{"compound": "α-cristobalite SiO2(101) with 4.9 single silanols per nm²", "system": "reaction O-VOCl2* + H2O + H2O → O-VOCl(OH)* + HCl + H2O (co-reactant's ligand exchange; following O-H* + VOCl3 → O-VOCl2* + HCl; the grafted V is bonded to one O of the surface), 1.63 nm² cell", "method": "r²SCAN+rVV10", "TS distance between the H and O atoms that become bonded [Å]": 0.97, "TS distance between the H and Cl atoms that become bonded [Å]": 1.44, "TS distance between the V and O atoms that become bonded [Å]": 1.77, "transition-state interatomic distance of the O–H bond broken in the reaction, smaller of two values [Å]": 1.38, "TS bond length of the longer of the two O–H bonds that are cleaved [Å]": 2.16, "TS bond length of the V–Cl bond that is cleaved [Å]": 2.88}
{"compound": "bixbyite In2O3(111) ALD starting surface with 3.4 bridging hydroxyls (OH) per nm²", "system": "reaction OH* + tBuOH → OtBu* + H2O (surface group's replacement), 1.78 nm² supercell", "method": "r²SCAN+rVV10", "TS distance between the H and O atoms that become bonded [Å]": 1.18, "TS distance between the In and O atoms that become bonded [Å]": 2.19, "TS bond length of the O–H bond that is cleaved [Å]": 1.22, "transition-state interatomic distance of the In–O bond broken in the reaction, smaller of two values [Å]": 2.17, "TS bond length of the longer of the two In–O bonds that are cleaved [Å]": 3.65, "νi(TS), lower bound [cm⁻¹]": 56}
{"compound": "hydroxylated hexagonal La2O3(0001), with 10.0 OH per nm²", "system": "reaction OH* + H2O2 → OOH* + H2O (surface group's replacement), 1.20 nm² cell", "method": "r²SCAN+rVV10", "TS distance between the H and O atoms that become bonded [Å]": 1.17, "TS distance between the La and O atoms that become bonded [Å]": 2.71, "TS bond length of the O–H bond that is cleaved [Å]": 1.25, "transition-state interatomic distance of the La–O bond broken in the reaction, smaller of two values [Å]": 2.57, "TS bond length of the longer of the two La–O bonds that are cleaved [Å]": 2.83, "νi(TS), lower bound [cm⁻¹]": 104}